Task: estimate the rMS-RPBEl result for Sc2FeVO6 (R3) (-0.8% biaxial strain in the (0001) plane).
Answer: magnetization M 0.6 μB/atom

Q: What does r2SCAN+D4 give for C8H6Te2 (P21/c)?
A: The ΔEf is 0.2 eV atom⁻¹.

Task: estimate the HSE result for Sc3Al (P4/mmm) (on the lattice of Pu3Al).
Answer: calculated VBM–CBM gap 0.0 eV

Task: estimate the BLYP result for Fe5Pt3 (I4/mmm).
Answer: magnetization M 1.8 μB/atom